Calculated properties

Na3InThO5 (No. 8) was studied in r2SCAN meta-GGA, where its E_f equals -2.40 eV atom⁻¹.

Within r2SCAN+rVV10, Co2IBr5 (Fdd2) is found to have an E_f of -0.43 eV atom⁻¹.

ordered Cs0.5Li0.5F (No. 15) was studied in r2SCAN meta-GGA, where its E_f equals -3.01 eV atom⁻¹.

Li2Po (Fm-3m) was studied in DFT (PBE), where its E_f equals -0.86 eV atom⁻¹.

vanadium(III) oxide hydroxide (No. 19) was studied in r2SCAN+rVV10, where its E_f equals -2.11 eV atom⁻¹.

Within DFT (PBEsol), ScTiTe2 (P-3m1) is found to have an E_f of -0.92 eV atom⁻¹.

Within r2SCAN+rVV10, Ba2ZrS6 (P42/nmc) is found to have an E_f of -1.75 eV atom⁻¹.

Within r2SCAN meta-GGA, CdMn6O8 (No. 225) is found to have an E_f of -1.71 eV atom⁻¹.

Gd2NiCuGe2 (Pmc21) was studied in r2SCAN meta-GGA, where its E_f equals -0.73 eV atom⁻¹.

Within r2SCAN+U, iron sesquioxide (No. 12) is found to have an E_f of -1.64 eV atom⁻¹. When Fe2O3 (hematite, R-3c) is measured, the formation enthalpy is -824.4 kJ/mol (298 K).

Within DFT (PBE), CsAuO (I4/mmm) is found to have an E_f of -0.85 eV atom⁻¹.

ordered Zr0.2Ti0.8Be (No. 123) was studied in r2SCAN meta-GGA, where its E_f equals -0.14 eV atom⁻¹.

LiFe(AsO4)(OH) (P-1) was studied in r2SCAN+U+rVV10, where its E_f equals -1.68 eV atom⁻¹.

Within r2SCAN meta-GGA, Hf3Zr2N6 (No. 12) is found to have an E_f of -1.86 eV atom⁻¹.

Within r2SCAN meta-GGA, YFe4B12 (Immm) (no spin) is found to have an E_f of 0.41 eV atom⁻¹.

SrBe2F6 (No. 5) was studied in r2SCAN meta-GGA, where its E_f equals -3.72 eV atom⁻¹.

Within r2SCAN meta-GGA, NaPt2Cu3 (No. 191) is found to have an E_f of -0.11 eV atom⁻¹.

CaLu2S4 (Pnma) was studied in HSE06 hybrid DFT, where its E_f equals -2.21 eV atom⁻¹.

Within r2SCAN meta-GGA, Na3RhH4 (No. 63) is found to have an E_f of -0.34 eV atom⁻¹.

Within r2SCAN meta-GGA, GdAu2Al (No. 225) is found to have an E_f of -0.69 eV atom⁻¹.

BaPdS2 (No. 63) was studied in optB86b-vdW, where its E_f equals -1.32 eV atom⁻¹.

Sr2NbMoO6 (I4/m) was studied in r2SCAN+U, where its E_f equals -3.02 eV atom⁻¹.

Within DFT (PBE), CeNi4B (No. 191) is found to have an E_f of -0.45 eV atom⁻¹.

Within r2SCAN+rVV10, AgUCl4 (P3) is found to have an E_f of -1.78 eV atom⁻¹.

CsInSnTe4 (No. 82) was studied in r2SCAN+rVV10, where its E_f equals -0.53 eV atom⁻¹.

cubic cupric ferrite was studied in r2SCAN meta-GGA, where its E_f equals -1.31 eV atom⁻¹. Measurements on CuFe2O4 (phase not stated) find a formation enthalpy of -230.69 kcal/mol (single crystal, 298 K).

Within r2SCAN+rVV10, AgAuTe4 (No. 13) is found to have an E_f of -0.08 eV atom⁻¹.

Sc2HfTe3 (No. 148) was studied in r2SCAN meta-GGA, where its E_f equals -1.06 eV atom⁻¹.

lithium rubidium molybdate (No. 9) was studied in HSE06 hybrid DFT, where its E_f equals -2.17 eV atom⁻¹.

Within r2SCAN meta-GGA, Cs3AgO (No. 194) is found to have an E_f of -0.68 eV atom⁻¹.

CdIn2Se4 (P-42m) was studied in HSEsol, where its E_f equals -0.69 eV atom⁻¹.

Within r2SCAN meta-GGA, CeCo2P4 (No. 139) is found to have an E_f of -0.76 eV atom⁻¹.